Compound; System; Theory; Remark; Bader charge of Ar [e]; Largest displacement of an atom of the glass [Å]; Strain energy of the glass [eV]; Strain energy that stays once the gas is removed [eV]
Y2O3 (amorphous); one Ar atom, guest at the saddle point, in the migration bottleneck of one glass model, centred 1.89 Å from the nearest atom before gas insertion, tightest contact Ar to O 2.43 Å; r2SCAN+rVV10; "a learned potential made the glass; bonds of the glass change; the gas only turns or shifts at the saddle; the barrier is only a lower bound for its path; a lower path may be missing"; -0.07; 0.85; 1.80; 0.06
amorphous Ga2O3; one Ar atom, at one cell's lowest site, centred 1.28 Å from the nearest atom of the undisturbed glass, closest contact Ar to O 2.69 Å, at rest; r2SCAN+rVV10; "a learned potential made the glass; bonds of the glass change"; -0.02; 1.94; 0.60; 0.28